Calculated properties

Sn2TeSe6 (space group P-31m, no. 162)
functional: BEEF-vdW
heat of formation: -0.22 eV per atom

Hf5Fe4Au (space group P4/mmm, no. 123)
functional: MACE-MPA-0 (machine-learned potential)
heat of formation: -0.34 eV per atom

Ta3Au5 (space group P4/mmm, no. 123)
functional: r2SCAN meta-GGA
heat of formation: 0.03 eV per atom

Mo2ReSSe5 (space group Cm)
functional: rev-vdW-DF2
heat of formation: -0.55 eV per atom

SnPTe3 (space group R-3)
functional: SevenNet-l3i5 (machine-learned potential)
remark: doubtful: it includes the strain energy of another functional's geometry
heat of formation: 0.07 eV per atom

NiRuAl3 (space group Cmmm, no. 65)
functional: r2SCAN meta-GGA
heat of formation: -0.61 eV per atom

Ag2ZnSi2 (space group C2/m)
functional: revTPSS
remark: doubtful: it includes the strain energy of another functional's geometry
heat of formation: 0.27 eV per atom

PdAuSb2 (space group P-3m1)
functional: HSE06 hybrid DFT
remark: doubtful: it includes the strain energy of another functional's geometry
heat of formation: -0.31 eV per atom

BaAl2TiO6 (space group R32, no. 155)
functional: DFT (PBEsol)
heat of formation: -2.82 eV per atom

PtGe6Se3Te4 (space group R3m, no. 160)
functional: r2SCAN+rVV10
heat of formation: -0.07 eV per atom

Mo2Co5Rh (space group Amm2, no. 38)
functional: r2SCAN meta-GGA
remark: doubtful: it includes the strain energy of another functional's geometry
heat of formation: 0.06 eV per atom

Ti3SnSe3Te5 (space group P3m1, no. 156)
functional: HSE06 hybrid DFT
remark: doubtful: it includes the strain energy of another functional's geometry
heat of formation: -0.65 eV per atom